aqueous species Mn(H₂O)₆²⁺, sextet state, octahedral geometry | B3LYP-D4/C-PCM with no outer waters | d_min(Mn–OH2) 2.210 Å | greatest manganese–oxygen bond length to an aqua ligand 2.215 Å